When TiAg₃F₇ [R3m] is calculated with PBEsol, the volume is 13.0 Å³ per atom. When PdAl [P213] (-1% biaxial strain in the (001) plane) is calculated with PET-MAD-S 1.6 (machine-learned potential), the lowest optical phonon at the zone centre (negative if imaginary) is 123.1 cm⁻¹. We ran rSCAN on AlNaAsH [P6₃mc] (at 3 gigapascals) and found that its volume is 17.3 Å³ per atom. We ran r2SCAN+rVV10 on Na₂K₄AsP [P6̄m2] and found that its computed band gap is 0.70 eV. When InIr₂Sc [Fm3̄m] is calculated with r2SCAN (remark: doubtful: differences from other cells or methods may come from unequal k-meshes, smearings or other settings), the shear modulus (Hill average) is 73.74 GPa, the Young's modulus (Hill average) is 196.2 GPa, the elastic constant C11 is 243.1 GPa and the elastic constant C12 is 168.2 GPa. When La₂CaGeO [P4/mmm] (using the CaLa₂SnO cell parameters) is calculated with PBEsol, the resistivity times mean free path, ρλ (along c) is 14.24 10⁻¹⁶ Ω m². When CdMgRb₂F₆ [Fm3̄m] is calculated with PBEsol, the static dielectric constant is 7.9. We ran PET-OMat-S (machine-learned potential) on ordered InAs₀.₈Sb₀.₂ [I4̄] and found that its elastic constant C44 is 31.71 GPa, its Poisson's ratio (Hill average) is 0.279, its Vickers hardness (empirical estimate) is 3.569 GPa, its longitudinal speed of sound in a polycrystal is 3.800 km/s, its transverse speed of sound in a polycrystal is 2.104 km/s and its elastic Debye temperature is 222.2 K. When Cu3Au-type Ni₃Pt is calculated with WC, the formation energy is -0.05 eV per atom. When InGeSbS [P3m1] is calculated with rev-vdW-DF2, the volume is 28.2 Å³ per atom. We ran r2SCAN+D3(BJ) on Hf2ThO3I6 [Cm] and found that its density is 7.557 g/cm³, its mean distance to the nearest neighbour is 2.607 Å, its lattice constant a is 6.592 Å, its lattice constant b is 11.42 Å, its lattice constant c is 8.453 Å and its β of the conventional cell is 105.1 °. We ran HISS on SrBaFr₂F₆ [Fm3̄m] (+2% biaxial strain parallel to (111)) and found that its lowest optical phonon at the zone centre (negative if imaginary) is -64.81 cm⁻¹.